Q: What does PBEsol+SOC give for the (0001) surface of rhombohedral europium oxyfluoride (film 6.4 angstroms in thickness)?
A: The magnetic moment is 1.99 μB per atom.

Q: What does PBEsol give for MgZrIrIn (space group F$\bar{4}$3m)?
A: The lowest optical phonon at the zone centre (negative if imaginary) is 129.7 cm⁻¹.

Q: What does HSE06 give for the (001) surface of NaMoF$_{6}$ (space group Fm$\bar{3}$m) (film 4.2 angstroms in thickness)?
A: The electron affinity is 4.88 eV.

Task: estimate the PBEsol result for the (110) surface of Pd$_{2}$InAl (space group P4/mmm) (film 4.3 angstroms in thickness) (remark: doubtful).
Answer: work function 4.66 eV

Q: What does LDA give for K$_{2}$FeGeTe$_{4}$ (space group I$\bar{4}$2m)?
A: The calculated gap between filled and empty levels is 0.132 eV.

Q: What does HSE06 give for the (11-20) surface of AuSnBi (space group P3m1) (8.4 Å film) (remark: doubtful: it includes the strain energy of another functional's geometry)?
A: The surface energy is 0.55 J/m².

Q: What does r2SCAN give for a zirconium dopant on an yttrium site ($\mathrm{Zr_{Y}}$) in Y$_{2}$Au$_{3}$Ga$_{4}$Al (space group C222) (1 in every 6 substituted)?
A: The substitution energy is 1.35 eV.

Task: estimate the r2SCAN+rVV10 result for a neutral Cl interstitial in ZrSHCl (space group R3m) (28-atom cell, from the pure elements) (remark: doubtful: it includes the strain energy of another functional's geometry).
Answer: formation energy 2.87 eV

Q: What does HSE06 give for a manganese dopant on a tantalum site ($\mathrm{Mn_{Ta}}$) in TaIrSi (space group Pnma) (1 in every 8 substituted)?
A: The density of states within about 0.4 eV of the Fermi level is 0.257 states/eV per atom, the spin polarisation near the Fermi level is 4.86 %, the net spin moment of the cell is 3.916 μB and the largest spin moment on one atom is 4.232 μB.

Task: estimate the r2SCAN result for a manganese dopant on a tantalum site ($\mathrm{Mn_{Ta}}$) in Ta$_{2}$Ni$_{9}$Al (space group P4/mmm) (1 in every 8 substituted).
Answer: spin polarisation near the Fermi level 4.07 %, net spin moment of the cell 5.085 μB and largest spin moment on one atom 3.993 μB

Task: estimate the HSE06 result for a neutral vacancy on the selenium sublattice ($\mathrm{V_{Se}}$) (3-fold site) in Co$_{4}$AgSe$_{8}$ (space group I$\bar{4}$m2) (26-atom supercell).
Answer: density of states within about 0.4 eV of the Fermi level 0.312 states/eV per atom

Q: What does r2SCAN+SOC give for the (10$\bar{1}$1) surface of In$_{2}$Au$_{2}$Sn (space group P$\bar{3}$m1) (film 10.1 angstroms in thickness)?
A: The work function is 4.38 eV.

Q: What does HSE06 give for the (11$\bar{2}$0) surface of Ru$_{2}$RhCo$_{3}$ (space group P3m1) (film 7.9 angstroms in thickness)?
A: The magnetic moment is 1.26 μB per atom.

Task: estimate the PBEsol result for Ga$_{6}$Al$_{2}$PNAs$_{6}$ (space group Amm2).
Answer: volume 20.5 Å³ per atom

Task: estimate the GAM result for the (11$\bar{2}$0) surface of KLuO$_{2}$ (space group R$\bar{3}$m) (film 8.4 angstroms in thickness).
Answer: electron affinity 1.64 eV

Task: estimate the PBEsol result for a neutral Cd vacancy (next to 1 O) in Cd2OS (space group P3m1) (36-atom cell, from the pure elements).
Answer: formation energy 3.25 eV

Task: estimate the PET-OMat-S (machine-learned potential) result for Y$_{6}$Au$_{5}$Sn (space group Cmmm).
Answer: volume 24.0 Å³ per atom

Task: estimate the HISS result for Cs4AuHCl2 (space group P2/m).
Answer: calculated widest gap near the Fermi level 3.615 eV and calculated gap between filled and empty levels 3.615 eV

Q: What does PBEsol give for the (010) surface of SrYAuSe$_{3}$ (space group P2$_{1}$/m) (film 4.1 angstroms in thickness)?
A: The calculated smallest direct gap is 1.339 eV.

Q: What does PET-OMat-S (machine-learned potential) give for a neutral vacancy on the zinc sublattice ($\mathrm{V_{Zn}}$) (next to 8 Ti and 6 Zn) in HfTi$_{2}$Zn$_{3}$ (space group P4/mmm) (relative to the pure elements, supercell of 24 atoms)?
A: The formation energy is 1.74 eV.

Task: estimate the r2SCAN+rVV10 result for Mn$_{2}$BrI$_{5}$ (space group Amm2).
Answer: density of states within about 0.4 eV of the Fermi level 0.670 states/eV per atom, spin polarisation near the Fermi level 78.40 % and largest spin moment on one atom 4.046 μB

Q: What does HSE06 give for a neutral Cl vacancy (5-fold site) in FrCuCl3 (space group C2/c) (30-atom cell, from the pure elements) (remark: doubtful: it includes the strain energy of another functional's geometry)?
A: The formation energy is 1.38 eV.

Task: estimate the HISS+SOC result for the (100) surface of TlCu3Se2 (space group C2/m) (13.8 Å film) (remark: doubtful: it includes the strain energy of another functional's geometry).
Answer: surface energy 0.39 J/m²

Task: estimate the mBEEF result for a slab cut parallel to the (110) plane of HfPt$_{2}$Au (thickness of about 12 Å, with substitution of the outermost Au by Ag).
Answer: density of states within about 0.2 eV of the Fermi level 0.350 states/eV per atom